At the scalar-relativistic Hartree-Fock level, an isolated Se⁰–Se⁰ atom pair (lowest electronic state found, head-on collision, by centre-of-mass energy) (remark: not checked against measurements) shows a minimum interatomic separation R_min in a collision at 1000 eV of 0.609 angstrom and a minimum interatomic separation R_min in a collision at 3000 eV of 0.4237 angstrom. According to scalar-relativistic ωB97M-V, a pair of neutral Sc and Ti atoms in vacuum (lowest electronic state found, head-on collision, by centre-of-mass energy) (remark: not checked against measurements) has a minimum interatomic separation R_min in a collision at 1 eV of 1.787 angstrom, a minimum interatomic separation R_min in a collision at 3 eV of 1.623 angstrom, a minimum interatomic separation R_min in a collision at 10 eV of 1.417 angstrom, a minimum interatomic separation R_min in a collision at 30 eV of 1.196 angstrom, a minimum interatomic separation R_min in a collision at 100 eV of 0.927 angstrom and a minimum interatomic separation R_min in a collision at 300 eV of 0.704 angstrom. At the scalar-relativistic MP2 level, a pair of neutral Ca and Kr atoms in vacuum (lowest electronic state found, head-on collision, by centre-of-mass energy) (remark: not checked against measurements; less sure, as one determinant describes the pair poorly) shows a minimum interatomic separation R_min in a collision at 100 eV of 1.091 angstrom. At the scalar-relativistic CCSD(T) level, a pair of neutral Cr and Pt atoms in vacuum (lowest electronic state found, head-on collision, by centre-of-mass energy) (remark: not checked against measurements; lacks spin-orbit coupling, which matters here; less sure, as one determinant describes the pair poorly) shows a minimum interatomic separation R_min in a collision at 1 eV of 1.729 angstrom and a minimum interatomic separation R_min in a collision at 3 eV of 1.656 angstrom. At the scalar-relativistic MP2 level, a pair of neutral Ca and Tc atoms in vacuum (lowest electronic state found, head-on collision, by centre-of-mass energy) (remark: not checked against measurements; far from CCSD(T), as second order isn't enough) shows a minimum interatomic separation R_min in a collision at 10 eV of 1.490 angstrom. At the scalar-relativistic PBE0 level, a pair of neutral K and Hg atoms in vacuum (lowest electronic state found, head-on collision, by centre-of-mass energy) (remark: not checked against measurements) shows a minimum interatomic separation R_min in a collision at 1000 eV of 0.632 angstrom and a minimum interatomic separation R_min in a collision at 3000 eV of 0.4442 angstrom. According to scalar-relativistic LDA, a pair of neutral Tc and Hf atoms in vacuum (lowest electronic state found, head-on collision, by centre-of-mass energy) (remark: not checked against measurements; lacks spin-orbit coupling, which matters here) has a minimum interatomic separation R_min in a collision at 1 eV of 1.594 angstrom, a minimum interatomic separation R_min in a collision at 3 eV of 1.559 angstrom, a minimum interatomic separation R_min in a collision at 10 eV of 1.473 angstrom, a minimum interatomic separation R_min in a collision at 30 eV of 1.335 angstrom and a minimum interatomic separation R_min in a collision at 100 eV of 1.131 angstrom. At the scalar-relativistic r²SCAN level, a pair of neutral K and Ga atoms in vacuum (lowest electronic state found, head-on collision, by centre-of-mass energy) (remark: not checked against measurements) shows a minimum interatomic separation R_min in a collision at 1 eV of 2.195 angstrom, a minimum interatomic separation R_min in a collision at 3 eV of 1.937 angstrom, a minimum interatomic separation R_min in a collision at 10 eV of 1.595 angstrom, a minimum interatomic separation R_min in a collision at 30 eV of 1.294 angstrom, a minimum interatomic separation R_min in a collision at 100 eV of 0.988 angstrom and a minimum interatomic separation R_min in a collision at 300 eV of 0.730 angstrom. At the scalar-relativistic r²SCAN level, a pair of neutral Cd and Sb atoms in vacuum (lowest electronic state found, head-on collision, by centre-of-mass energy) (remark: not checked against measurements) shows a minimum interatomic separation R_min in a collision at 1 eV of 2.260 angstrom, a minimum interatomic separation R_min in a collision at 3 eV of 2.045 angstrom, a minimum interatomic separation R_min in a collision at 10 eV of 1.779 angstrom, a minimum interatomic separation R_min in a collision at 30 eV of 1.518 angstrom, a minimum interatomic separation R_min in a collision at 100 eV of 1.236 angstrom and a minimum interatomic separation R_min in a collision at 300 eV of 0.987 angstrom. According to scalar-relativistic Hartree-Fock, an isolated pair of neutral As and In atoms (lowest electronic state found, head-on collision, by centre-of-mass energy) (remark: not checked against measurements) has a minimum interatomic separation R_min in a collision at 1 eV of 2.151 angstrom, a minimum interatomic separation R_min in a collision at 3 eV of 1.965 angstrom, a minimum interatomic separation R_min in a collision at 10 eV of 1.697 angstrom, a minimum interatomic separation R_min in a collision at 30 eV of 1.416 angstrom, a minimum interatomic separation R_min in a collision at 100 eV of 1.130 angstrom and a minimum interatomic separation R_min in a collision at 300 eV of 0.899 angstrom. According to scalar-relativistic r²SCAN, a pair of neutral Ar and Ca atoms in vacuum (lowest electronic state found, head-on collision, by centre-of-mass energy) (remark: not checked against measurements) has a minimum interatomic separation R_min in a collision at 1000 eV of 0.4671 angstrom and a minimum interatomic separation R_min in a collision at 3000 eV of 0.3031 angstrom. At the scalar-relativistic r²SCAN level, a pair of neutral Br and W atoms in vacuum (lowest electronic state found, head-on collision, by centre-of-mass energy) (remark: not checked against measurements) shows a minimum interatomic separation R_min in a collision at 300 eV of 0.919 angstrom, a minimum interatomic separation R_min in a collision at 1000 eV of 0.679 angstrom and a minimum interatomic separation R_min in a collision at 3000 eV of 0.503 angstrom. According to scalar-relativistic PBE0, a pair of neutral He and Pd atoms in vacuum (lowest electronic state found, head-on collision, by centre-of-mass energy) (remark: not checked against measurements) has a minimum interatomic separation R_min in a collision at 1 eV of 1.482 angstrom, a minimum interatomic separation R_min in a collision at 3 eV of 1.291 angstrom, a minimum interatomic separation R_min in a collision at 10 eV of 1.068 angstrom, a minimum interatomic separation R_min in a collision at 30 eV of 0.852 angstrom, a minimum interatomic separation R_min in a collision at 100 eV of 0.621 angstrom and a minimum interatomic separation R_min in a collision at 300 eV of 0.4405 angstrom. According to scalar-relativistic CCSD(T), a pair of neutral Ar and Re atoms in vacuum (lowest electronic state found, head-on collision, by centre-of-mass energy) (remark: not checked against measurements) has a minimum interatomic separation R_min in a collision at 300 eV of 0.840 angstrom and a minimum interatomic separation R_min in a collision at 1000 eV of 0.602 angstrom. According to scalar-relativistic ωB97M-V, a pair of neutral Ge and Ag atoms in vacuum (lowest electronic state found, head-on collision, by centre-of-mass energy) (remark: not checked against measurements) has a minimum interatomic separation R_min in a collision at 1000 eV of 0.632 angstrom and a minimum interatomic separation R_min in a collision at 3000 eV of 0.4566 angstrom. At the scalar-relativistic CCSD(T) level, a pair of neutral K and Ge atoms in vacuum (lowest electronic state found, head-on collision, by centre-of-mass energy) (remark: not checked against measurements) shows a minimum interatomic separation R_min in a collision at 1 eV of 2.189 angstrom, a minimum interatomic separation R_min in a collision at 3 eV of 1.980 angstrom, a minimum interatomic separation R_min in a collision at 10 eV of 1.625 angstrom, a minimum interatomic separation R_min in a collision at 30 eV of 1.322 angstrom, a minimum interatomic separation R_min in a collision at 100 eV of 1.015 angstrom and a minimum interatomic separation R_min in a collision at 300 eV of 0.746 angstrom. At the scalar-relativistic PBE0 level, a pair of neutral Ga and Au atoms in vacuum (lowest electronic state found, head-on collision, by centre-of-mass energy) (remark: not checked against measurements) shows a minimum interatomic separation R_min in a collision at 1000 eV of 0.672 angstrom and a minimum interatomic separation R_min in a collision at 3000 eV of 0.4968 angstrom. According to scalar-relativistic PBE0, an isolated pair of neutral C and Ta atoms (lowest electronic state found, head-on collision, by centre-of-mass energy) (remark: not checked against measurements) has a minimum interatomic separation R_min in a collision at 300 eV of 0.637 angstrom, a minimum interatomic separation R_min in a collision at 1000 eV of 0.4369 angstrom and a minimum interatomic separation R_min in a collision at 3000 eV of 0.2902 angstrom. According to scalar-relativistic Hartree-Fock, a pair of neutral Cl and Co atoms in vacuum (lowest electronic state found, head-on collision, by centre-of-mass energy) (remark: not checked against measurements) has a minimum interatomic separation R_min in a collision at 1000 eV of 0.4793 angstrom and a minimum interatomic separation R_min in a collision at 3000 eV of 0.3218 angstrom. At the scalar-relativistic PBE0 level, an isolated pair of neutral F and Mo atoms (lowest electronic state found, head-on collision, by centre-of-mass energy) (remark: not checked against measurements) shows a minimum interatomic separation R_min in a collision at 1000 eV of 0.455 angstrom and a minimum interatomic separation R_min in a collision at 3000 eV of 0.2975 angstrom. According to scalar-relativistic ωB97M-V, a pair of neutral Ni and Tl atoms in vacuum (lowest electronic state found, head-on collision, by centre-of-mass energy) (remark: not checked against measurements; lacks spin-orbit coupling, which matters here) has a minimum interatomic separation R_min in a collision at 1 eV of 1.965 angstrom, a minimum interatomic separation R_min in a collision at 3 eV of 1.851 angstrom, a minimum interatomic separation R_min in a collision at 10 eV of 1.642 angstrom, a minimum interatomic separation R_min in a collision at 30 eV of 1.411 angstrom and a minimum interatomic separation R_min in a collision at 100 eV of 1.141 angstrom. At the scalar-relativistic ωB97M-V level, a pair of neutral Al and Bi atoms in vacuum (lowest electronic state found, head-on collision, by centre-of-mass energy) (remark: not checked against measurements; lacks spin-orbit coupling, which matters here) shows a minimum interatomic separation R_min in a collision at 1 eV of 1.991 angstrom, a minimum interatomic separation R_min in a collision at 3 eV of 1.858 angstrom, a minimum interatomic separation R_min in a collision at 10 eV of 1.629 angstrom, a minimum interatomic separation R_min in a collision at 30 eV of 1.366 angstrom and a minimum interatomic separation R_min in a collision at 100 eV of 1.072 angstrom. According to scalar-relativistic LDA, a pair of neutral K and Zn atoms in vacuum (lowest electronic state found, head-on collision, by centre-of-mass energy) (remark: not checked against measurements) has a minimum interatomic separation R_min in a collision at 1 eV of 2.353 angstrom, a minimum interatomic separation R_min in a collision at 3 eV of 1.990 angstrom, a minimum interatomic separation R_min in a collision at 10 eV of 1.563 angstrom, a minimum interatomic separation R_min in a collision at 30 eV of 1.255 angstrom, a minimum interatomic separation R_min in a collision at 100 eV of 0.956 angstrom and a minimum interatomic separation R_min in a collision at 300 eV of 0.715 angstrom. According to scalar-relativistic Hartree-Fock, a pair of neutral Fe and Pt atoms in vacuum (lowest electronic state found, head-on collision, by centre-of-mass energy) (remark: not checked against measurements; lacks spin-orbit coupling, which matters here) has a minimum interatomic separation R_min in a collision at 3 eV of 1.855 angstrom, a minimum interatomic separation R_min in a collision at 10 eV of 1.620 angstrom, a minimum interatomic separation R_min in a collision at 30 eV of 1.370 angstrom and a minimum interatomic separation R_min in a collision at 100 eV of 1.087 angstrom. At the scalar-relativistic CCSD(T) level, a pair of neutral Zn and Ru atoms in vacuum (lowest electronic state found, head-on collision, by centre-of-mass energy) (remark: not checked against measurements) shows a minimum interatomic separation R_min in a collision at 1 eV of 1.964 angstrom, a minimum interatomic separation R_min in a collision at 3 eV of 1.806 angstrom, a minimum interatomic separation R_min in a collision at 10 eV of 1.578 angstrom, a minimum interatomic separation R_min in a collision at 30 eV of 1.335 angstrom, a minimum interatomic separation R_min in a collision at 100 eV of 1.065 angstrom and a minimum interatomic separation R_min in a collision at 300 eV of 0.830 angstrom. According to scalar-relativistic r²SCAN, a pair of neutral Li and Ru atoms in vacuum (lowest electronic state found, head-on collision, by centre-of-mass energy) (remark: not checked against measurements) has a minimum interatomic separation R_min in a collision at 1000 eV of 0.3198 angstrom and a minimum interatomic separation R_min in a collision at 3000 eV of 0.1861 angstrom. At the scalar-relativistic ωB97M-V level, a pair of neutral Rb and Hg atoms in vacuum (lowest electronic state found, head-on collision, by centre-of-mass energy) (remark: not checked against measurements) shows a minimum interatomic separation R_min in a collision at 1000 eV of 0.719 angstrom and a minimum interatomic separation R_min in a collision at 3000 eV of 0.523 angstrom. According to scalar-relativistic PBE0, a pair of neutral Sb and Tl atoms in vacuum (lowest electronic state found, head-on collision, by centre-of-mass energy) (remark: not checked against measurements) has a minimum interatomic separation R_min in a collision at 300 eV of 1.038 angstrom, a minimum interatomic separation R_min in a collision at 1000 eV of 0.777 angstrom and a minimum interatomic separation R_min in a collision at 3000 eV of 0.571 angstrom. At the scalar-relativistic MP2 level, an isolated Rh⁰–Rh⁰ atom pair (lowest electronic state found, head-on collision, by centre-of-mass energy) (remark: not checked against measurements; far from CCSD(T), as second order isn't enough) shows a minimum interatomic separation R_min in a collision at 1 eV of 1.669 angstrom, a minimum interatomic separation R_min in a collision at 3 eV of 1.625 angstrom and a minimum interatomic separation R_min in a collision at 10 eV of 1.519 angstrom. At the scalar-relativistic Hartree-Fock level, an isolated pair of neutral Ga and Pd atoms (lowest electronic state found, head-on collision, by centre-of-mass energy) (remark: not checked against measurements) shows a minimum interatomic separation R_min in a collision at 1 eV of 1.874 angstrom, a minimum interatomic separation R_min in a collision at 3 eV of 1.775 angstrom, a minimum interatomic separation R_min in a collision at 10 eV of 1.572 angstrom, a minimum interatomic separation R_min in a collision at 30 eV of 1.355 angstrom, a minimum interatomic separation R_min in a collision at 100 eV of 1.102 angstrom and a minimum interatomic separation R_min in a collision at 300 eV of 0.857 angstrom. At the scalar-relativistic MP2 level, an isolated pair of neutral S and K atoms (lowest electronic state found, head-on collision, by centre-of-mass energy) (remark: not checked against measurements) shows a minimum interatomic separation R_min in a collision at 1 eV of 1.911 angstrom, a minimum interatomic separation R_min in a collision at 3 eV of 1.784 angstrom, a minimum interatomic separation R_min in a collision at 10 eV of 1.532 angstrom, a minimum interatomic separation R_min in a collision at 30 eV of 1.236 angstrom, a minimum interatomic separation R_min in a collision at 100 eV of 0.960 angstrom and a minimum interatomic separation R_min in a collision at 300 eV of 0.695 angstrom. According to scalar-relativistic PBE0, an isolated pair of neutral Cl and As atoms (lowest electronic state found, head-on collision, by centre-of-mass energy) (remark: not checked against measurements) has a minimum interatomic separation R_min in a collision at 1 eV of 1.662 angstrom, a minimum interatomic separation R_min in a collision at 3 eV of 1.596 angstrom, a minimum interatomic separation R_min in a collision at 10 eV of 1.453 angstrom, a minimum interatomic separation R_min in a collision at 30 eV of 1.259 angstrom, a minimum interatomic separation R_min in a collision at 100 eV of 0.991 angstrom and a minimum interatomic separation R_min in a collision at 300 eV of 0.734 angstrom.